First-principles data

HSE03 run on CrTiHfN3 (P3m1), (11-20) surface, 6.1 Å film (remark: not the ground state; doubtful: the cells may be in different spin or electronic states, so their differences needn't come from the stated change) finished: net magnetization = 0.35 μB/atom
DFT (LDA) run on Nb2AsP (C2), W substituting for Nb (site 3 of 5), 1 in 16 (remark: doubtful: it includes the strain energy of another functional's geometry) finished: ΔE_sub = 1.28 eV
DFT-r2SCAN run on IrCo₃Ni₂ (112̄0) surface (P3m1, #156), 3.8 Å slab finished: mean density of states in a window of roughly ±0.2 eV centred on EF = 0.857 states/eV per atom, electron spin polarization in an energy window around EF = -59.73 %, maximum atom-resolved spin moment = 2.155 Bohr magnetons
DFT-HSE06 run on CsRbK₂Cl₄ (P2/m, #10), neutral V_K (site 2 of 2), 32-atom simulation cell, with respect to the elemental phases (remark: doubtful: it includes the strain energy of another functional's geometry) finished: formation energy E_f = 6.12 eV